Simulation summary

When P-4m2 InGaSb₂ (100) [zincblende (110)]/Fd-3m La₂Hf₂O₇ (110) is calculated with r2SCAN+rVV10, the interfacial work of separation is 0.46 J/m², the shortest distance across the interface is 2.16 Å and the potential step due to the interface dipole is 1.19 eV.